formula; space group; case; experiment; theory; remark; result
CaMg4Au2 (001); P42/mnm; thickness t = 6.7 Å; -; r2SCAN+SOC; doubtful; density of states within about 0.2 eV of the Fermi energy 0.499 states/eV per atom
PtTe2; -; sheet; -; HISS; -; CBM depth below vacuum 3.96 eV
W2S3Te; C2/m; free-standing 2D crystal, number of layers: 1; -; PET-OMAD-S+D3(BJ) (machine-learned potential); -; ΔH_f -0.59 eV per atom
LaAlO3; Imma; Ge substituting for Al, 25% Ge; undoped LaAlO3 (amorphous): band gap = 5.6 eV; WC; -; "calculated largest spacing between adjacent energy levels near the Fermi level 3.590 eV; calculated E_LUMO − E_HOMO 0.000 eV"
Co10Ni5Pt; Immm; -; -; r²SCAN; -; volume per atom 11.0 Å^3/atom
In6AlSb7; R3; Al_In^0 defect (site 2 of 2), 42 atoms/cell; -; r2SCANh; -; "calculated largest spacing between adjacent energy levels near the Fermi level 0.811 eV; calculated E_LUMO − E_HOMO 0.811 eV"
Zr6InAl; P4/mmm; -; -; r²SCAN; -; "cell parameter a 4.421 Å; lattice constant c 8.844 Å"
TcF2Cl2; Cmmm; Vac_Cl^0 defect, 30 atoms/cell; -; r2SCAN+rVV10; -; density of states within about 0.4 eV of the Fermi energy 0.762 states/eV per atom
TiSi4TaC6; P3m1; Vac_Ti^0 defect, 48 atoms/cell; -; GGA-PBEsol; -; density of states within about 0.4 eV of the Fermi energy 0.226 states/eV per atom
La2In2Zn2TeSe5; Pm; -; -; r²SCAN; -; calculated E_gap 1.23 eV
CsRb4I5 (100); Immm; thickness t = 7.8 Å; -; optB88-vdW; -; ionization energy 5.16 eV
perovskite yttrium scandate; -; Cd_Sc defect, site fraction 1/8; -; r²SCAN; -; "cell spin magnetic moment 1 μ_B; largest single-site spin moment (m_max) 0.165 μ_B"
HfZr2Zn3 (101); P4/mmm; thickness t = 12.4 Å; -; PET-OMat-S (machine-learned potential); -; γ_surf 1.65 J/m^2
Nb2Zn3Ga; R-3m; -; -; rMS-RPBEl; -; density of states within about 0.4 eV of the Fermi energy 0.431 states/eV per atom
Ti2WCo3Ge3 (010); Amm2; thickness t = 5.2 Å; -; HSE; -; calculated E_gap 0.00 eV
Fe4Co; P-3m1; (10-11) surface, 8.4 Å film; -; GGA-PBEsol; doubtful; "density of states within about 0.2 eV of the Fermi energy 1.440 states/eV per atom; spin polarization ratio near the Fermi energy -6.01 %; largest single-site spin moment (m_max) 2.624 μ_B"
Ni3Fe; Cm; C_i^0 defect, 32 atoms/cell; -; HSE; -; "cell spin magnetic moment 44.46 μ_B; largest single-site spin moment (m_max) 3.397 μ_B"
PtSbAs; P21/c; -; -; r²SCAN; -; "cell parameter a 6.463 Å; cell length b 6.270 Å; lattice constant c 6.469 Å; ρ 10.22 g/cc; average nearest-neighbor distance ⟨d_NN⟩ 2.558 Å; β (conventional cell) 103.9 °"
BaSnZnSb2; Cc; Vac_Ba^0 defect, 30-atom supercell, elemental reference states; -; r²SCAN; -; formation enthalpy 3.17 eV
YAuCuSi2; -; film with its surfaces parallel to the (100) planes, thickness ≈ 10 Å, Pd substituted for the outermost Au; -; HSE; -; calculated E_gap 0.00 eV
Cu2VS4; P-42m; -; -; HSE06+D3(BJ); doubtful: it includes the strain energy of another functional's geometry; ΔH_f -0.51 eV per atom
AcIrH6; R-3m; Ce substituting for Ac, 1 in 4; -; PBEsol0; -; "calculated E_LUMO − E_HOMO 4.178 eV; cell spin magnetic moment 1 μ_B; largest single-site spin moment (m_max) 0.979 μ_B"
Mg2Zn3S2Te3; Cm; Vac_Te^0 defect (site 2 of 3), 30 atoms/cell; -; M06-SX; -; "calculated largest spacing between adjacent energy levels near the Fermi level 1.424 eV; calculated E_LUMO − E_HOMO 1.424 eV"
Mg3Y3PtCuZn; P3; Y_Mg^0 defect, 27-atom supercell, elemental reference states; -; r2SCAN+SOC; doubtful: it includes the strain energy of another functional's geometry; formation enthalpy 0.49 eV
TaW3Mo2N6; P3m1; -; -; r2SCAN+D3(BJ); -; density of states within about 0.4 eV of the Fermi energy 0.635 states/eV per atom
Ga5P3As2; Imm2; (100) surface, 7.8 Å film; -; rSCAN; doubtful: it includes the strain energy of another functional's geometry; γ_surf 0.81 J/m^2
Ru3RhPt2 (11-20); P3m1; thickness t = 5.4 Å; -; r2SCAN+D3(BJ); -; electron work function 4.84 eV
Nb3TeCl7; -; free-standing 2D crystal; -; r²SCAN; doubtful; ionization energy 5.69 eV
Ti4NiGaN2; P-6m2; In_Ga defect, site fraction 1/4; -; r²SCAN; -; energy of substitution 0.68 eV
BaLa4FeCu4O13; P4/m; Vac_O^0 defect (next to 1 Cu and 1 Fe), 46-atom supercell, elemental reference states; -; r²SCAN; -; formation enthalpy 2.90 eV
Ta3B4; Immm; Sr_Ta defect (7-fold site), site fraction 1/15; -; HISS; -; density of states within about 0.4 eV of the Fermi energy 0.185 states/eV per atom
PdNiGe2; P21/m; -; -; OFR2; -; density of states within about 0.2 eV of the Fermi energy 0.343 states/eV per atom